First-principles data

the surface reaction CH2NH2* → CH2NH* + H* over θ-CuAl2(101) (Al/Cu termination) was studied in rev-vdW-DF2 (remark: this method missed its lab check), where its reaction barrier measured from the adsorbed reactant equals 1.14 eV.

Within ωB97M-V//ωB97X-D3(BJ), the protonolysis reaction WBr5(g) + N2H4(g) → W(NH2NH)Br4(g) + HBr(g) is found to have an Eckart transmission coefficient for the highest-energy transition state at 100 °C of 1, an Eckart transmission coefficient for the highest-energy transition state at 200 °C of 1, an Eckart transmission coefficient for the highest-energy transition state at 300 °C of 1 and an Eckart transmission coefficient for the highest-energy transition state at 400 °C of 1.

Within LAK on r2SCAN geometries, an O atom (bonded to 1 In and 2 Ga at 1.81 to 2.08 Å) in amorphous phase of In-Ga-Zn-O with 1:2:1 cation stoichiometry (defect-free, quenched sample 6) (remark: such values missed their lab check; a learned potential made the glass) is found to have a ¹⁷O QCC (C_Q) of 4.40 MHz.

Within r2SCAN+rVV10, the band of the bend of OH bonded to Si (mixed with the Si-O stretch of OH bonded to Si; motion of the slab's own bonds; the higher in wavenumber of 2 such; 2 modes per cell) at the reacting site before the step O-SiMe3* + AlMe3 → O-AlMe2* + SiMe4 (earlier: SiMe3(NMe2) binds at O-H and loses NMe2 as HNMe2) on α-cristobalite SiO2(101) slab bearing 4.9 single silanols (≡Si-OH) per square nanometer of surface (1.6 nm² cell) (remark: such values missed their lab check in r2SCAN+rVV10) is found to have an intensity-weighted ⟨ν̃_harm⟩ of 976 1/cm.

A Ta atom (in C8H24N4Ta; bonded to 4 N, and to O of the surface) of the adsorbed product of the step O-H* + Ta(NMe2)5 → O-Ta(NMe2)4* + HNMe2 on hydroxylated wurtzite ZnO(10-10), with 3.0 terminal OH, 3.0 bridging OH and 3.0 H2O per nm² (coverage 0.75 per nm²) was studied in PBEsol ΔSCF on r2SCAN+rVV10 geometries (remark: its lab check passed, but had no case like this; its calibration, in a metal, may not carry over; the product may have lower forms; less sure for a transition metal in a compound), where its BE(Ta 4f7/2) relative to E_vac of the surface prior to adsorption (single-line experimental calibration) equals 28.48 eV.

Within rev-vdW-DF2//r2SCAN+rVV10, the removal of one surface atom as Mo(g) on clean Mo(211) surface after uptake of 12.4 N atoms/nm² (0.97 nm² cell) (remark: not checked against measurements; a rebuilt layer, which a real surface needn't reach; an upper bound; its electronic state is in doubt; r2SCAN+rVV10's magnetism here may be an artefact) is found to have an E_removal (easiest site found, any ligands from the surface) of 8.07 eV.

Within DFT (r2SCAN), an O atom (bonded to 4 Zn; to 5 Zn without the defect; 3.41 Å from the defect) at an O vacancy (charge +2; the missing O was bonded to 1 In, 1 Ga and 2 Zn; nearest metals Zn at 1.5 Å, Ga at 2.3 Å, In at 2.4 Å, Ga at 3.2 Å and Zn at 3.3 Å) in low-density a-InGaZnO4 model with ρ = 5.53 g·cm⁻³ (remark: not checked against measurements; a learned potential made the glass; without the cell's charged background, about 0.2 eV higher per unit of positive charge; with the core hole its sign may differ) is found to have an initial-state O 1s core-level binding energy shift relative to the O average in the defect-free film of 0.22 eV and a ΔEB(O 1s, initial state) with respect to the same site in the defect-free cell of -0.17 eV.

Within LAK on r2SCAN geometries, an O atom (bonded to 2 Ga and 2 Zn; 3.87 Å from the defect) at interstitial H (charge +1; as a hydroxyl; nearest metals Ga at 2.4 Å, Zn at 2.5 Å, Ga at 2.6 Å, Zn at 3.1 Å and Zn at 3.1 Å) in a-Ga-Zn-O (cation ratio Ga:Zn = 1:1) (remark: such values missed their lab check; a learned potential made the glass; includes a lasting rearrangement of the glass) is found to have a ¹⁷O QCC (C_Q) of 3.29 MHz.

Within r2SCAN+rVV10, a free-standing Hf0.5Zr0.5O2 slab (parent phase: tetragonal P42/nmc, orientation: (101), cation layers: 6) (indexed on a 3.6 × 3.6 × 5.2 Å cell, Hf and Zr in alternate planes, bare, doped with 2 Dy for Hf and 1 O vacancy per 45 Å² cell, dopants in the outermost cation layer) (remark: not checked against measurements; the doped film is only metastable) is found to have a ΔE_sol per Dy, C-type Dy2O3 → m-HfO2 of -0.847 eV per Dy and an E_vac offset change vs. undoped film (dopant-side face − far face) of -0.11 eV.

Within LAK on r2SCAN geometries, an In atom (neighbours O at 2.17, 2.18, 2.19, 2.21 and 2.31 Å; nearest metal Ga at 2.91 Å; 2.02 Å from the defect) at an O vacancy holding one H (charge 0; as H on metal; the missing O was bonded to 1 In, 1 Ga and 2 Zn; nearest metals Ga at 1.6 Å, In at 2.0 Å, Zn at 2.6 Å, Zn at 2.7 Å and Zn at 2.7 Å) in amorphous phase of In-Ga-Zn-O with 5:1:6 cation stoichiometry (remark: a learned potential made the glass; it may ionize in a larger cell; this form is never the stable one in HSE06) is found to have a s-orbital spin population in the atom's PAW sphere of 0.057 electrons, a p-projected spin density integrated over the atomic PAW sphere of 0.050 electrons and a net spin of d character in the atom's projector augmented-wave sphere of 0.010 electrons.

Within DFT-LDA, AlN with 4.17% cation-site Sb doping in the layered-hexagonal (h-BN-type) phase, layers held planar (stress-free, one quasi-random Al46Sb2N48 cell) (remark: not checked against measurements) is found to have a cell length a of 3.308 angstrom and a c-axis lattice parameter of 4.168 angstrom.

the reaction NH3* → NH2* + H* on Ir(211) precovered with 14.6 F per nm² (1.09 nm² cell) was studied in harmonic transition-state theory on RPBE//rev-vdW-DF2 (remark: the layer rearranges into a lower form than its reference; the layer rearranges into a higher form than its reference, and a lower one may exist; the layer has a lower arrangement that the search missed; the barrier may be too high, as the path starts above the reactants' lowest state; the surface itself rearranges), where its log₁₀(k_−1/s⁻¹), reverse step, per site with θ = 1 for each reacting adsorbate, T = 300 °C equals 1.2.